Calculated properties

1. gas-phase protolysis Co(EtCp)2 + HCl → Co(EtCp)Cl + EtCpH, EtCpH: 1-ethylcyclopentadiene: ωB97X-D3(BJ) interatomic distance R(Co-Cl) of the newly created bond in the first product 2.13 Å, Mayer's bond order for the new cobalt-chlorine bond in the first-listed product 1.01, Co Hirshfeld charge (first product) 0.31 e, length of the newly formed H–C bond in the second product 1.11 Å, MBO of the newly formed H–C bond in product 2 0.92
2. reactant complex of the gas-phase ligand exchange CoCl2 + SiH3N(CH3)2 → Co(N(CH3)2)Cl + SiH3Cl, quartet: ωB97X-D3(BJ) Co–Cl distance (bond broken in the reaction) 2.16 Å, MBO(Co–Cl) for the bond broken during the reaction 0.97, Si–N distance (bond broken in the reaction) 1.79 Å, MBO(Si–N) for the bond broken during the reaction 0.88, d(Co–N) for the bond formed by the reaction 2.07 Å, MBO(Co–N) for the bond formed during the reaction 0.43